Formula & Symmetry & System & Theory & Result \\
\hline
NbW & Pm$\bar{3}$m, cubic & interstitial H atom & r2SCAN meta-GGA & Δμ$_{tot}$ of the cell upon incorporation of a single H atom 0.00 Bohr magnetons \\
HP$_3$Si$_2$ & Cmc2$_1$, orthorhombic & - & r2SCAN meta-GGA & net magnetization 0.0 Bohr magnetons per atom \\